Simulation summary

clean Co(0001) surface, surface Co atom (bonded to 9 Co, and to W of the adsorbate; level with the adsorbate-free surface's top heavy atom; one of 2 alike) beside the adsorbed product of the step W(CO)5* → W(CO)4* + CO* (earlier: W(CO)6 dissociates at its bond to CO), coverage 1.19 per nm² by PBEsol ΔSCF on r²SCAN+rVV10 geometries (remark: its lab check passed, but had no case like this; its calibration, in a metal, may not carry over; the product may have lower forms; about the mean of a spin-split line) → Co 2p3/2 core-level binding energy relative to E_F (calibrated against one experimental peak) 778.29 eV